LAK on r2SCAN geometries gives an O atom (bonded to 1 In, 1 Ga and 2 Zn; 3.26 Å from the defect) at an O vacancy holding one H (charge -1; as H on metal; the missing O was bonded to 1 In, 2 Ga and 1 Zn; nearest metals Ga at 1.9 Å, Ga at 2.2 Å, In at 2.3 Å, Ga at 2.9 Å and Zn at 3.0 Å) in low-density a-InGaZnO4 (ρ = 4.75 g/cm³) (remark: such values missed their lab check; a learned potential made the glass; metals trap two of the electrons, and in HSE06 such forms are almost never as stable as charge +1; the sign means little, as η is near 1) a ¹⁷O quadrupole coupling constant (C_Q) of 1.62 MHz.